First-principles data

| Crystal | Symmetry | Case | Functional | Remark | Local moment on the Pt atom (charge 0, in its PAW sphere) [μB] |
|---|---|---|---|---|---|
| cubic Sc2O3 | Ia-3 | Pt on Sc's site, on the 24d site with 6 O neighbours at a mean 2.12 Å | r2SCAN meta-GGA | the spin is unsure | 0.60 |